Simulation summary

r²SCAN+rVV10 run on NbHPo₂ (space group R3m) finished: conduction-band density-of-states effective mass = 1.6 m_0, effective density of states for electrons at T = 300 K = 5.2e+19 cm⁻³, CB1–CB2 separation = 1.00 eV, mh* = 0.40 m_0, density of states effective mass of holes = 1.3 m_0, NV (300 K) = 3.6e+19 cm⁻³
r²SCAN+U run on ZrWO₄ (space group I4₁/amd) finished: conduction-band density-of-states effective mass = 1.7 m_0, effective density of states for electrons at T = 300 K = 5.4e+19 cm⁻³, gap to the next-higher conduction band in the same spin channel = 0.00 eV, E_CBM(opposite spin) − E_CBM = 0.10 eV, mh* = 2.5 m_0, density of states effective mass of holes = 6.4 m_0
r²SCAN+U+rVV10 run on nickel(II) formate dihydrate (space group P2₁/c) finished: conduction-band density-of-states effective mass = 19 m_0, effective density of states for electrons at T = 300 K = 2.1e+21 cm⁻³, gap to the next-higher conduction band in the same spin channel = 0.00 eV, mh* = 30 m_0, density of states effective mass of holes = 14 m_0, NV (300 K) = 1.3e+21 cm⁻³
r²SCAN+rVV10 run on Cs2Mn3Se4 (space group Ibam) finished: conduction-band density-of-states effective mass = 3.8 m_0, effective density of states for electrons at T = 300 K = 1.9e+20 cm⁻³, gap to the next-higher conduction band in the same spin channel = 0.02 eV, mh* = 4.2 m_0, density of states effective mass of holes = 8.2 m_0, NV (300 K) = 5.8e+20 cm⁻³
r²SCAN+U+rVV10 run on TlCrSnCl₆ (space group P312) finished: conduction-band density-of-states effective mass = 5.4 m_0, effective density of states for electrons at T = 300 K = 3.2e+20 cm⁻³, gap to the next-higher conduction band in the same spin channel = 0.00 eV, mh* = 7.7 m_0, density of states effective mass of holes = 4.7 m_0, NV (300 K) = 2.6e+20 cm⁻³
r2SCAN meta-GGA run on Sr₂ZnPoO₆ (space group C2/m) finished: conduction-band density-of-states effective mass = 0.48 m_0, effective density of states for electrons at T = 300 K = 8.4e+18 cm⁻³, CB1–CB2 separation = 5.00 eV, mh* = 0.97 m_0, density of states effective mass of holes = 2.3 m_0, NV (300 K) = 8.7e+19 cm⁻³
r2SCAN meta-GGA run on AgVF₆ (space group R3̄) finished: conduction-band density-of-states effective mass = 21 m_0, effective density of states for electrons at T = 300 K = 2.5e+21 cm⁻³, CB1–CB2 separation = 0.01 eV, mh* = 3.7 m_0, density of states effective mass of holes = 14 m_0, NV (300 K) = 1.3e+21 cm⁻³
r²SCAN+rVV10 run on Sr₂MgSe₃ (space group Pnma) finished: conduction-band density-of-states effective mass = 0.48 m_0, effective density of states for electrons at T = 300 K = 8.3e+18 cm⁻³, CB1–CB2 separation = 0.13 eV, mh* = 0.93 m_0, density of states effective mass of holes = 1.0 m_0, NV (300 K) = 2.5e+19 cm⁻³
r²SCAN+U run on ZnVO₃ (space group Pnma) finished: conduction-band density-of-states effective mass = 2.3 m_0, effective density of states for electrons at T = 300 K = 8.8e+19 cm⁻³, gap to the next-higher conduction band in the same spin channel = 0.55 eV, mh* = 3.3 m_0, density of states effective mass of holes = 5.0 m_0, NV (300 K) = 2.8e+20 cm⁻³
r2SCAN meta-GGA run on RbLiPbO3 (space group P21/m) finished: conduction-band density-of-states effective mass = 0.47 m_0, effective density of states for electrons at T = 300 K = 8.1e+18 cm⁻³, CB1–CB2 separation = 1.52 eV, mh* = 5.4 m_0, density of states effective mass of holes = 7.8 m_0, NV (300 K) = 5.4e+20 cm⁻³
r²SCAN+U run on AgCrF₆ (space group P1̄) finished: conduction-band density-of-states effective mass = 7.4 m_0, effective density of states for electrons at T = 300 K = 5e+20 cm⁻³, gap to the next-higher conduction band in the same spin channel = 0.25 eV, E_CBM(opposite spin) − E_CBM = 1.80 eV, mh* = 5.9 m_0, density of states effective mass of holes = 5.6 m_0
r2SCAN meta-GGA run on FrAlH₄ (space group I4₁/amd) finished: conduction-band density-of-states effective mass = 0.70 m_0, effective density of states for electrons at T = 300 K = 1.5e+19 cm⁻³, CB1–CB2 separation = 0.74 eV, mh* = 2.6 m_0, density of states effective mass of holes = 5.5 m_0, NV (300 K) = 3.2e+20 cm⁻³
r2SCAN meta-GGA run on ordered LiMg₀.₅Hg₀.₅F₄ (space group Cmmm) finished: conduction-band density-of-states effective mass = 4.8 m_0, effective density of states for electrons at T = 300 K = 2.7e+20 cm⁻³, gap to the next-higher conduction band in the same spin channel = 0.55 eV, mh* = 3.5 m_0, density of states effective mass of holes = 6.7 m_0, NV (300 K) = 4.4e+20 cm⁻³
r²SCAN+rVV10 run on C₇H₇Br₂N (space group P2₁/c) finished: conduction-band density-of-states effective mass = 2.8 m_0, effective density of states for electrons at T = 300 K = 1.2e+20 cm⁻³, CB1–CB2 separation = 0.00 eV, mh* = 4.5 m_0, density of states effective mass of holes = 6.7 m_0, NV (300 K) = 4.3e+20 cm⁻³
r²SCAN+rVV10 run on TlBeCl3 (space group C2/m) finished: conduction-band density-of-states effective mass = 0.57 m_0, effective density of states for electrons at T = 300 K = 1.1e+19 cm⁻³, CB1–CB2 separation = 0.54 eV, mh* = 2.0 m_0, density of states effective mass of holes = 2.6 m_0, NV (300 K) = 1e+20 cm⁻³
r²SCAN+rVV10 run on PuBr4 (space group C2/c) finished: conduction-band density-of-states effective mass = 6.2 m_0, effective density of states for electrons at T = 300 K = 3.9e+20 cm⁻³, gap to the next-higher conduction band in the same spin channel = 0.00 eV, E_CBM(opposite spin) − E_CBM = 1.31 eV, mh* = 2.9 m_0, density of states effective mass of holes = 3.1 m_0
r²SCAN+rVV10 run on ordered Cd₀.₅Zn₀.₅Se (space group Pmn2₁) finished: conduction-band density-of-states effective mass = 0.11 m_0, effective density of states for electrons at T = 300 K = 9.8e+17 cm⁻³, CB1–CB2 separation = 1.09 eV, mh* = 0.65 m_0, density of states effective mass of holes = 0.92 m_0, NV (300 K) = 2.2e+19 cm⁻³
r2SCAN meta-GGA run on CdBeS₂ (space group Pmc2₁) finished: conduction-band density-of-states effective mass = 0.27 m_0, effective density of states for electrons at T = 300 K = 3.5e+18 cm⁻³, CB1–CB2 separation = 0.65 eV, mh* = 0.77 m_0, density of states effective mass of holes = 1.1 m_0, NV (300 K) = 3.1e+19 cm⁻³
r2SCAN meta-GGA run on K2B4O5(OH)4 (space group Pbcn) finished: conduction-band density-of-states effective mass = 0.64 m_0, effective density of states for electrons at T = 300 K = 1.3e+19 cm⁻³, CB1–CB2 separation = 0.49 eV, mh* = 18 m_0, density of states effective mass of holes = 11 m_0, NV (300 K) = 8.9e+20 cm⁻³
r2SCAN meta-GGA run on BaAgIrF6 (space group P312) finished: conduction-band density-of-states effective mass = 0.61 m_0, effective density of states for electrons at T = 300 K = 1.2e+19 cm⁻³, CB1–CB2 separation = 0.70 eV, mh* = 32 m_0, density of states effective mass of holes = 27 m_0, NV (300 K) = 3.6e+21 cm⁻³
r2SCAN meta-GGA run on NaSrCoH6 (space group F-43m) finished: conduction-band density-of-states effective mass = 1.6 m_0, effective density of states for electrons at T = 300 K = 5.1e+19 cm⁻³, CB1–CB2 separation = 2.59 eV, energy separation between the two highest valence bands = 0.00 eV
r2SCAN meta-GGA run on RhAsP (space group P2₁/c) finished: conduction-band density-of-states effective mass = 4.2 m_0, effective density of states for electrons at T = 300 K = 2.2e+20 cm⁻³, CB1–CB2 separation = 0.00 eV, mh* = 0.31 m_0, density of states effective mass of holes = 0.89 m_0, NV (300 K) = 2.1e+19 cm⁻³
r2SCAN meta-GGA run on BaTaH₇ (space group P2₁) finished: conduction-band density-of-states effective mass = 1.1 m_0, effective density of states for electrons at T = 300 K = 2.8e+19 cm⁻³, CB1–CB2 separation = 0.83 eV, mh* = 1.6 m_0, density of states effective mass of holes = 3.5 m_0, NV (300 K) = 1.7e+20 cm⁻³
r²SCAN+rVV10 run on Sr₄P₂Se (space group Fd3̄m) finished: conduction-band density-of-states effective mass = 0.41 m_0, effective density of states for electrons at T = 300 K = 6.5e+18 cm⁻³, CB1–CB2 separation = 0.94 eV, mh* = 4.0 m_0, density of states effective mass of holes = 13 m_0, NV (300 K) = 1.1e+21 cm⁻³